{"formula": "amorphous Si3N4 with 4.3 NH2 and 4.3 NH per nm²", "case": "surface N atom (bonded to N and 2 Si; 4.0 Å below the adsorbate-free surface's top heavy atom) beside reacted XeF2 (split into Xe (with no bond to the surface) and 2 × F (on Si)), coverage 0.86 per nm²", "xc": "r2SCAN on r2SCAN+rVV10 geometries", "remark": "one small patch, and a learned potential made the glass; the surface is metastable, as it has a lower form; other products may be lower", "ground-state q_Bader(N) [e]": -1.53, "QTAIM charge of N in the presence of the core hole, including the hole's charge [e]": -1.24}
{"formula": "hydroxylated α-cristobalite SiO2(101) (single silanols, 4.9 OH/nm²)", "case": "N atom (in C16H41N4Nb; bonded to H, 2 C and Nb; donating an H bond to O; N-C 1.49 Å, N-Nb 2.38 Å) of reacted Nb(NtBu)(NEt2)3 (turned into C16H41N4Nb (with H2 from the slab, on O)), coverage 0.61 per nm²", "xc": "r2SCAN on r2SCAN+rVV10 geometries", "remark": "other products may be lower", "ground-state q_Bader(N) [e]": -1.18, "QTAIM charge of N in the presence of the core hole, including the hole's charge [e]": -1.20, "ΔN_Bader of the adsorbate (core-hole state minus ground state, overestimates charge transfer)": 0.08}